crystal & space group & case & theory & remark & result \\
\hline
freestanding (110)-oriented tetragonal ZrO$_{2}$ (P42/nmc) thin film with a thickness of 6 cation layers & - & indexed on a 3.6 × 3.6 × 5.2 Å cell, 1×2 cell, bare, held to its symmetry & PBEsol on r2SCAN+rVV10 geometries & not checked against measurements & bulk energy difference ΔE, parent phase minus monoclinic (P21/c) phase 78.7 meV per cation \\
aqueous GaF2(H2O)-OGa(OH)2(H2O) & - & before any attack on the bond shown by the dash, its lowest tautomer has a proton moved & B3LYP-D4/C-PCM & - & d(Ga–O) for the bond to the leaving group 1.897 Å \\
aqueous [CeF(H2O)7]²⁺ & - & dodecahedral, doublet & B3LYP-D4/C-PCM with 12 explicit outer waters & a structure keeps a stray imaginary mode & mean Ce–F bond distance 2.307 Å; mean Ce–O(H2O) bond length 2.615 Å; number of hydrogen bonds accepted from the solute by outer-shell water molecules 13; no. of H-bonds accepted from outer H₂O 6 \\
Mg & I4/mmm, tetragonal & (101) top surface, current along [11-1], single crystal with fully diffuse surfaces & r2SCAN + a Boltzmann size-effect model & not checked against measurements; in this method it relaxed into a higher symmetry; the lattice has imaginary phonons at 295 K in one or more functionals & electrical resistivity at T = 295 K for a square cross-section interconnect line with 5 nm width 19.1 μΩ·cm; electrical resistivity at T = 295 K for a square cross-section interconnect line with 10 nm width 11.3 μΩ·cm; electrical resistivity at T = 295 K for a square cross-section interconnect line with 20 nm width 7.22 μΩ·cm \\
Si(111) surface with each topmost Si atom capped by a single CH$_{3}$ & - & etch step (*Si)3Si(CH3) + H2O(g) → (*Si)2Si(CH3)(OH) + *SiH (H2O breaking the Si-Si back bond), 1.15 nm² cell & transition-state theory on HSE06-D3(BJ)//r2SCAN+rVV10 & r2SCAN+rVV10 missed its lab check on barriers & log₁₀ of the barrier-crossing rate (s⁻¹ per free site) from the gas phase at 25 °C and 1 Torr -43.8; log₁₀ of the barrier-crossing rate (s⁻¹ per free site) from the gas phase at 250 °C and 1 Torr -24.2; log₁₀ of the barrier-crossing rate (s⁻¹ per free site) from the gas phase at 600 °C and 1 Torr -13.7; base-10 logarithm of the first-order rate constant in s⁻¹ for reaction of the adsorbed reactant at 25 °C -37.2 \\
4H-SiC & - & Co-on-Si substitution, on the hexagonal site of Si, net spin 3 μB at charge 0 and 4 μB at charge -1, in a metastable form at charge 0 & HSE06 & the spin is unsure; such values missed their lab check & PL band width W(0 K) for electron capture by the 0 state 0.35 eV; emission bandwidth at 0 K for hole capture by a center of charge -1 0.32 eV \\
gas-phase ion-pair formation e⁻ + InMe3(OMe2) → InMe3⁻ + Me2O⁺ + e⁻ & - & - & PBE0-D3(BJ)//ωB97X-D3(BJ) & not checked against measurements & E$_{th}$ (thermochemical, 0 K) 9.82 eV \\
LaAlO$_{3}$ (amorphous) & - & reaction La-O + H2O → La-OH + H-O of one molecule with one La-O bond, at one 2.67 Å bond picked as typical, with the attacked La bonded to 7 O, and the leaving O to 1 Al and 3 La at angles of 100°, 102° and 103° to the bond & r2SCAN on r2SCAN+rVV10 geometries & the same calculation in r2SCAN+rVV10 missed its lab check on reaction energies; a learned potential made the glass; other bonds change too; the search is unsure in glasses with a metal; the molecule falls apart with no barrier; includes a lasting rearrangement of the glass & product-state energy with the free molecule plus empty glass as the zero of energy (negative = more stable) -0.08 eV \\
MgO & Fm-3m & N on O's site next to a vacancy of Mg, in its lowest form at each charge & HSE06 & the supercell may bias an open shell's anisotropy; not checked against measurements & lowest of the three principal elastic dipole components, charge +1, Fermi level pinned to the VBM (positive = lattice dilation) 3.1 eV; intermediate principal value of the elastic dipole tensor (positive = expansive) for charge state +1, Fermi level at the VBM 10.0 eV; largest principal value of the elastic dipole tensor in charge state +1 with the Fermi level at the VBM (positive for lattice expansion) 11.6 eV \\
layered hexagonal (held flat) GaN with Sc on 33.3% of the cation sites, with the dopants confined to every second basal plane & - & stress-free, Ga32Sc16N48 cell & r2SCAN+rVV10 & - & cell volume per cation 23.42 Å^3; c/a ratio 1.301 \\
gaseous Al(CF3)3 & - & name: tris(trifluoromethyl)aluminium & ωB97M-V without VV10//ωB97X-D3(BJ) & - & permanent electric dipole moment 0.06 D \\
hexagonal wurtzite Al$_{0.67}$Sc$_{0.33}$N with a cation-site Mg fraction of 4.17% and an anion-site O fraction of 4.17% & - & stress-free, one quasi-random Al30Sc16Mg2N46O2 cell & r2SCAN+rVV10 & this method missed its lab check & ε$_{∞}$,⊥ 4.91; out-of-plane optical dielectric constant (parallel to c) 5.16 \\
amorphous Al3O3N & - & one H2 molecule, at one cell's lowest site, centred 2.21 Å from the nearest atom of the undisturbed glass, closest contact H to O 2.04 Å & rev-vdW-DF2 on r2SCAN+rVV10 geometries & not checked against measurements; a learned potential made the glass; for the intact gas, which may also react with the glass & solution energy (relative to the free gas, negative if bound) 0.66 eV \\
PtAl$_{2}$ & Fm$\bar{3}$m, cubic & interstitial Cl, another low site, Cl next to 2 Al and 2 Pt, host Al displaced off the lattice sites, 1.57 Å from the nearest ideal Al site & r2SCAN+rVV10 on rescaled r2SCAN geometries & not checked against measurements; a lower, broken-up form of the interstitial isn't counted & relative energy E$_{rel}$ with respect to the site most favoured by r2SCAN (Cl with 3 Pt and 4 Al neighbours, host Al pushed off its lattice site, no zero-point correction) 0.20 eV \\
AgO & P4$_{2}$/mmc, tetragonal & - & r2SCAN + Boltzmann transport with electron-phonon scattering & this method missed its lab check & phonon-limited electrical resistivity along a at 295 K 135 μΩ·cm; phonon-limited electrical resistivity along c at 295 K 74.4 μΩ·cm; electron-phonon resistivity ρ$_{e}$-ph at 295 K (inverse of the orientationally averaged conductivity) 106 μΩ·cm; phonon-limited electron mean free path at 295 K, calculated as ρλ divided by the phonon-limited resistivity 1.65 nm \\
W (110), bare & - & tetrakis(tert-butoxo)hafnium adsorbed, 1.48 nm² cell & optB88-vdW//r2SCAN+rVV10 & not checked against measurements & molecular ΔE$_{ads}$ (negative for binding) -2.88 eV \\
reaction 33/2 Mo(s) + MoCp(CO)2(NO)(g) → 7 Mo2C(s) + Mo2N(s) + 3/2 MoO2(s) + 5/2 H2(g) & - & - & rev-vdW-DF2 & this method missed its lab check, putting depositions too far uphill & electronic contribution to the reaction energy -10.91 eV; reaction free energy ΔG(T = 200 °C, p$_{i}$ = 1 bar for each gas) -11.78 eV; reaction free energy ΔG(T = 300 °C, p$_{i}$ = 1 bar for each gas) -11.79 eV; reaction free energy ΔG(T = 400 °C, p$_{i}$ = 1 bar for each gas) -11.84 eV \\
amorphous Al2O3 with 7.2 OH per nm² & - & reaction O-H* + MoOF4 → O-MoOF3* + HF at a full inhibitor layer of acetylacetone (enol) (bound by Hacac + OH* → C5H7O2* + H2O; 3.6 per nm²), less one molecule per cell,, 1.11 nm² cell, gas at 10 Pa & transition-state theory on r2SCAN+rVV10 & not checked against measurements; from a constrained structure, not a true saddle; one patch of a glass that a learned potential made; the slab has a lower form; the top may be a constrained point on the way into the layer; with estimated vibrations & log10 of the net rate per site in s⁻¹ at 250 °C, for this reaction in the absence of competing ones 3.6; log10 of the net rate per site in s⁻¹ at 400 °C, for this reaction in the absence of competing ones 2.6; log10 of the net rate per site in s⁻¹ at 550 °C, for this reaction in the absence of competing ones 2.0 \\
a-InGaZnO$_{4}$ with OH coverage of 6.9 nm⁻² & - & surface Zn atom (bonded to 4 O; 2.5 Å below the adsorbate-free surface's top heavy atom) beside intact adsorbed SiMe2(NMe2)2, coverage 0.86 per nm² & PBEsol ΔSCF on r2SCAN+rVV10 geometries & its lab check passed, but had no case like this; one small patch, and a learned potential made the glass; the surface is metastable, as it has a lower form; a bond of the surface opens & Zn 2p3/2 binding energy shift relative to the substrate peak -0.02 eV \\
the reaction [RuCl2(CO)3]2(g) + 10 SiH3Cl(g) → Ru2Si3(s) + 7 SiCl2(g) + 6 CO(g) + 15 H2(g) & - & - & RPBE//rev-vdW-DF2 & this method missed its lab check, putting depositions too far uphill & electronic contribution to the reaction energy 8.54 eV; reaction free energy ΔG(T = 200 °C, p$_{i}$ = 1 bar for each gas) -3.22 eV; reaction free energy ΔG(T = 300 °C, p$_{i}$ = 1 bar for each gas) -5.41 eV; reaction free energy ΔG(T = 400 °C, p$_{i}$ = 1 bar for each gas) -7.61 eV \\
bare (0001)-oriented ruthenium surface & - & surface Ru atom (bonded to 9 Ru, and to Si of the adsorbate; level with the adsorbate-free surface's top heavy atom) beside the adsorbed product of the step SiMe3(NMe2) → SiMe3* + NMe2*, coverage 0.99 per nm² & r2SCAN+rVV10 & the product may have lower forms & minimum bond distance r$_{min}$(Ru–Ru) 2.60 Å; maximum bond distance r$_{max}$(Ru–Ru) 2.71 Å; Ru–Si(ads) bond length 2.44 Å \\
interstitial H in amorphous In-Ga-Zn oxide (In:Ga:Zn = 10:1:1) & - & - & r2SCAN & a learned potential made the glass; not checked against measurements; in r2SCAN it would probably ionise first at some sites & standard deviation of the easiest single hop's barrier height over sites, for H hopping from metal to metal in charge state -1 0.44 eV \\
AlP & F$\bar{4}$3m, cubic & perfect dislocation of 60° character, Burgers vector 1/2⟨110⟩, line along ⟨110⟩, glide plane (111), core structure: shuffle set, with a fivefold column, dipole array with cores 18 Å apart & r2SCAN & not checked against measurements & shortest Al-P bond length at the Al core 2.30 Å; length of the most extended aluminum–phosphorus bond at the aluminum core 2.65 Å \\
clean GaAs(110) surface & - & Cl atom (in Cl3Hf; bonded to Hf; one of 3 alike) of the adsorbed product of the step HfCl4 → HfCl3* + Cl*, coverage 0.74 per nm² & r2SCAN+rVV10 & the product may have lower forms & d_Cl-Hf 2.32 Å; Δz above the uppermost heavy atom of the adsorbate-free surface 1.8 Å \\
gas-phase dissociative ionization e⁻ + AlMe3(AsH3) → AlMe2(AsH3)⁺ + CH3 + 2 e⁻ & - & - & ωB97M-V//ωB97X-D3(BJ) & not checked against measurements & E$_{th}$ (thermochemical, 0 K) 8.83 eV \\
Mo$_{3}$Si(110) slab with one F atom substituted at the Mo site 4.1 Å below its Si-terminated surface & - & - & rev-vdW-DF2 & - & height of the fluorine atom over the uppermost atoms of the pristine surface -4.12 Å; shift of F from its lattice site 0.09 Å; d$_{min}$(F–Mo) 2.16 Å; QTAIM charge of F -0.80 e; maximum relaxation distance of any host atom 0.38 Å \\
cubic In$_{2}$O$_{3}$ & - & P-on-In substitution, in its lowest form at each charge & DD-r2SCAN & not checked against measurements & lowest of the three principal elastic dipole components, charge +2, Fermi level pinned to the VBM (positive = lattice dilation) -7.0 eV; intermediate principal value of the elastic dipole tensor (positive = expansive) for charge state +2, Fermi level at the VBM -5.8 eV; largest principal value of the elastic dipole tensor in charge state +2 with the Fermi level at the VBM (positive for lattice expansion) 2.5 eV \\
polar Pca2₁ phase of ZrO$_{2}$ with 3.12 cat.% Ca and compensating vacancies on 1.56% of O sites & - & stress-free, one quasi-random Zr31CaO63 cell & r2SCAN & not checked against measurements & average ion-clamped dielectric constant ε$_{∞}$ 4.96 \\
layered hexagonal (held flat) GaN with La on 16.7% of the cation sites & - & clamped to the wurtzite phase's (0001) plane at -2% biaxial strain, one quasi-random Ga40La8N48 cell & PBEsol & not checked against measurements & lattice constant a 3.250 Å; c-axis lattice parameter 5.887 Å \\
one Li atom on suspended single-layer 1H-MoSe$_{2}$ with two adjacent Se2 double vacancies, each an empty column & - & - & rev-vdW-DF2 on r2SCAN+rVV10 geometries & not checked against measurements; assumes that the spin changes freely & cross-layer diffusion barrier starting at the landing site 1.41 eV \\
gas-phase protolysis Pt(CH3)2(cod) + HCOOH → Pt(HCOO)(CH3)(cod) + CH4 & - & cod: 1,5-cyclooctadiene & transition-state theory with Eckart tunneling on r2SCAN-D4//ωB97X-D3(BJ) & the same calculation in ωB97M-V missed its lab check on rates & log₁₀[k$_{∞}$(100 °C)/(cm³ molec⁻¹ s⁻¹)] -23.1; log₁₀[k$_{∞}$(200 °C)/(cm³ molec⁻¹ s⁻¹)] -21.4; log₁₀[k$_{∞}$(300 °C)/(cm³ molec⁻¹ s⁻¹)] -20.2; log₁₀[k$_{∞}$(400 °C)/(cm³ molec⁻¹ s⁻¹)] -19.4 \\
In-Ga-Zn oxide (amorphous, 4:2:3 metal atomic ratio) & - & O atom (bonded to 1 In and 2 Ga; 2.91 Å from the defect) at an O vacancy (charge +2; the missing O was bonded to 2 In and 2 Zn; nearest metals Zn at 2.3 Å, In at 2.5 Å, Zn at 2.6 Å, In at 3.1 Å and In at 3.3 Å) & r2SCAN & not checked against measurements; a learned potential made the glass; without the cell's charged background, about 0.2 eV higher per unit of positive charge; with the core hole its sign may differ & initial-state O 1s core-level shift (CLS) from the mean O binding energy in the defect-free film 0.51 eV; initial-state O 1s core-level shift (CLS) from the same atom's binding energy in the pristine structure 0.13 eV \\